Compound, Symmetry, Case, Theory, Remark, Result
N vacancy close to the interface between SiO2 and the underlying Si3N4, -, "within non-crystalline SiO2, 1.1 Å from interface no. 1", HISS, one site in one model; the defect moves or rebonds away from this site; its rebonding leaves an atom further out short of a bond; the same calculation in HSE06 missed its lab check, thermodynamic transition level ε(+1/0) relative to the valence band maximum of amorphous Si3N4 2.48 eV; thermodynamic transition level ε(0/-1) relative to the valence band maximum of amorphous Si3N4 3.63 eV
"In-Ga-Zn oxide (amorphous, 1:3:6 metal atomic ratio)", -, "Zn atom (bonded to 4 O at 1.88 to 2.00 Å), melt-quench model no. 5, without defects", r2SCAN meta-GGA, such values missed their lab check; a learned potential made the glass, zinc-67 quadrupolar coupling C_Q -18.8 MHz; ηQ 0.70
substitutional W on Si sites at the (114)[1-10] symmetric tilt grain boundary of C11b-MoSi2, -, solute coverage of one atom per 0.81 nm², RPBE, not checked against measurements; the fracture surfaces are metastable, "Rice-Wang ΔW_sep per solute, most favorable free-surface site on either side of the fracture (< 0 embrittling) 0.51 eV"
ordered Hf0.5Zr0.5O2, Pc, "Ag substitutional on Hf (AgHf), overall spin moment 1 μB when the defect charge is -2, 0 μB when it is -3", r2SCAN meta-GGA, "the host also self-traps holes; from an extrapolated curve; such barriers missed their lab check, and real ones can be far lower", "classical barrier to hole trapping by the defect in charge state -3, from configuration-coordinate curves 0.61 eV"
gaseous Pt(OH)(hfac)⁺, -, cation of: (hexafluoroacetylacetonato)(hydroxo)platinum, ωB97M-V//ωB97X-D3(BJ), -, 2S+1 (ground state) 2
the reaction Al(CH3CH(CH2)CH3)2(iPr-amd)* → Al(CH3CH(CH2)CH3)(iPr-amd)* + CH3CH(CH2)CH3* on Al-terminated NiAl(100), -, "iPr-amd: N,N'-diisopropylacetamidinate", RPBE//rev-vdW-DF2, -, transition-state energy relative to the gas-phase reactant 1.54 eV
aluminum oxide, R-3c, "(10-14) surface, corundum-type structure, 17.8 Å slab, relaxed in the 1×1 cell, a cut that shares one atomic plane's atoms between the two sides, with O outermost on both sides, for the Al atom 1.20 Å below the outermost atom", r2SCAN meta-GGA, -, vertical shift from the bulk lattice site (positive towards the vacuum) -0.16 Å; lateral displacement relative to the bulk-terminated position 0.11 Å; net Bader charge 2.48 e; shortest aluminum-oxygen distance 1.752 Å
reaction Mo(CH2CHCH2)Cp(CO)2* → Mo(cyclo[CCHCHCHCH])(CH2CHCH2)(CO)2* + H* on Mo(110) precovered with 4.6 NH per nm², -, surface cell area 1.75 nm², r2SCAN+rVV10//rev-vdW-DF2, "the same calculation in rev-vdW-DF2 missed its lab check on clean surfaces' barriers; the barrier may be too high, as the path starts above the reactants' lowest state", "activation energy from the adsorbed reactant 1.61 eV; transition-state energy relative to the gas-phase reactant -3.64 eV; coverage-induced shift of the transition-state energy from its clean-surface value, both relative to the gas phase 1.01 eV"
the gas-phase protolysis Sn(N(CH3)2)4 + CH3OH → Sn(N(CH3)2)3(CH3O) + HN(CH3)2, -, -, PBE0-D3(BJ)//ωB97X-D3(BJ), the same calculation in ωB97M-V missed its lab check on activation energies, H(TS) − H(separated reactants) at 298 K on the singlet (S = 0) surface -13.6 kJ/mol
product complex of the gas-phase protolysis Cu(hfac)(vtms) + HI → Cu(vtms)I + Hhfac, -, "singlet; Hhfac: hexafluoroacetylacetone (enol), hfac: hexafluoroacetylacetonate, vtms: vinyltrimethylsilane, SiC5H12", PW6B95-D3(BJ)//ωB97X-D3(BJ), not checked against measurements, 298 K enthalpy referenced to the isolated reactants -41.9 kJ/mol
gas-phase dissociation MgCpCl⁺ → MgCl⁺ + Cp, -, -, ωB97M-V//ωB97X-D3(BJ), not checked against measurements, energy of dissociation at 0 K 2.45 eV
first intermediate in Ti–O bond rupture by aqueous HF2⁻ attack on a Ti(OH)3–OTi(OH)3 cluster representing TiO2, -, "6 further explicit waters, etchant at 1 mol/L, a path on which the metal first binds the new group; at this point: with the bond whole and a new group other than water on the metal", B3LYP-D4/C-PCM, -, distance between the central Ti and the leaving O 1.885 Å; new Ti–F bond length 1.869 Å; entering group–reaction centre–leaving group bond angle 98 degrees
orthorhombic Hf0.5Zr0.5O2(100) on amorphous SiO2, -, O atom (bonded to 2 Si at 1.62 to 1.63 Å with an angle of 143°; 5.2 Å from the defect's centre; 4.5 Å into the amorphous SiO2 from the other interface) at an O vacancy (charge 0; 4.6 Å into the amorphous SiO2 from the interface) in a stack, HSE06 ΔSCF, atoms' shifts narrowly missed their lab check; one small model of the interface; the alloy is an ordered stand-in; includes this model's interface dipole, "O 1s core-level binding energy shift, referenced to the mean line inside orthorhombic Hf0.5Zr0.5O2 without the defect 1.68 eV"
indium(III) phosphide, P6_3mc, "hexagonal wurtzite, tensile loading parallel to [0001], cell otherwise free to deform", GGA-PBEsol, -, true stress σ at a tensile strain of 15% 12.4 GPa; true stress σ at a tensile strain of 16.7% 12.6 GPa; true stress σ at a tensile strain of 17.5% 12.5 GPa; true stress σ at a tensile strain of 18.8% 12.3 GPa; true stress σ at a tensile strain of 20% 11.8 GPa
diffusion of the pair of substitutional As and a vacancy on Si sites along the Σ5 (310)[001] symmetric tilt grain boundary in fluorite NiSi2, -, -, r2SCAN meta-GGA, not checked against measurements, "ΔE_seg (reference: same defect in bulk NiSi2, negative = segregation favored) -0.47 eV"
clean InAs(111)B-(2×2) surface, -, "reaction SiH4(g) → SiH3* + H* (dissociative adsorption) at two atoms of one trimer (bare As and bare As), 1.92 nm² surface cell", RPBE//r2SCAN+rVV10, r2SCAN+rVV10 missed its lab check on barriers; other bonds change too, "reverse barrier height Eb,rev 0.42 eV"
In2O3 with an amorphous structure, -, "O atom (bonded to 3 In at 2.03 to 2.09 Å), melt-quench model no. 7, without defects", HSE06 on r2SCAN geometries, "such values missed their lab check; a learned potential made the glass; the sign means little, as η is near 1", ¹⁷O NMR quadrupolar coupling parameter C_Q 4.82 MHz
ordered In0.25Al0.75As, P-43m, "S substitutional on As (SAs), ordered alloy, elemental reference states for all atomic chemical potentials", HSE06 hybrid DFT, not checked against measurements, "ΔHf (EF = E_VBM + Eg/2) -0.37 eV; ground-state defect charge for EF − EV = Eg/2 1 e; E_f(q = +1, EF = E_VBM) -1.44 eV; E_f(q = -1, EF = E_VBM) 2.72 eV"
clean (111) surface of iridium, -, "band of the antisymmetric C-H stretch of CH3 bonded to C (2 modes per cell) at the reacting site after the step Ru(EtCp)2 → C14H17Ru* + H* (Ru(EtCp)2 dissociates at a C-H bond of an ethyl's CH3), cell area 1.0 nm²", r2SCAN+rVV10, such values missed their lab check in r2SCAN+rVV10; the product may have lower forms, intensity-weighted mean harmonic frequency 3068 cm⁻¹; band position with Morse anharmonic correction 2938 cm⁻¹; ω_harm (D in place of H) 2272 cm⁻¹
Si(001)-(2×1)-H surface with SB steps (unrebonded), -, "reaction Si3H8(g) + H* → SiH3* + Si2H6(g) (exchange with a surface group; the molecule's Si atom gives one of its own H atoms to the leaving group, and takes the surface's) at a surface Si atom at a step's edge, 4.73 nm² surface cell", ωB97M-V//r2SCAN+rVV10, not checked against measurements, "forward activation energy, maximum minimum-to-transition-state rise 1.74 eV; Ea,rev (largest minimum-to-saddle rise) 1.74 eV"
gas-phase abstraction Al(CH3CH(CH3)O)(CH3)2 + F → Al(CH3CH(CH3)O)(CH2)(CH3) + HF, -, -, transition-state theory with Eckart tunneling on ωB97M-V//ωB97X-D3(BJ), "in ωB97M-V at 300 °C it's limited by collisions, so only an upper bound; overstated, as the saddle lies below the reactants; the pair may be trapped as a complex", log10 of the reaction efficiency k/k_coll at 100 °C in the high-pressure limit 0.0; log10 of the reaction efficiency k/k_coll at 200 °C in the high-pressure limit 0.0; log10 of the reaction efficiency k/k_coll at 300 °C in the high-pressure limit 0.0; log10 of the reaction efficiency k/k_coll at 400 °C in the high-pressure limit 0.0
SiH2Cl2 on GaN(0001) with a 3/4-monolayer H termination on surface Ga (25% of top Ga uncapped), -, "adsorbed as the whole molecule, 0.95 per square nanometre", ωB97M-V//r2SCAN+rVV10, "not checked against measurements; the slab has an unscreened polarization field; at best metastable, as a reacted form is lower in r2SCAN+rVV10; a bond of the surface opens", adsorption energy (negative if bound) -0.82 eV
amorphous-phase Al2SiO5, -, "reaction Al-O + HCl → Al-Cl + H-O of one molecule with one Al-O bond, attack at the Al of one AlO4 unit, on a typical 1.81 Å bond whose leaving O is linked to 1 Si and 2 Al at 112° and 122° to it", r2SCAN+rVV10, this method missed its lab check on reaction energies; a learned potential made the glass; other bonds change too; the search is unsure in glasses with a metal, "reaction free energy (25 °C, 1 bar of each gas) 1.87 eV; reaction free energy (400 °C, 1 bar of each gas) 2.46 eV; reaction free energy (900 °C, 1 bar of each gas) 3.23 eV"
tungsten disilicide, I4/mmm, hydrogen trapped by the silicon vacancy, RPBE on rescaled r2SCAN geometries, not checked against measurements, log10 of the vacancy concentration per host atom required to trap 50% of the H at 100 °C -22.4; log10 of the vacancy concentration per host atom required to trap 50% of the H at 400 °C -12.7; log10 of the vacancy concentration per host atom required to trap 50% of the H at 800 °C -8.2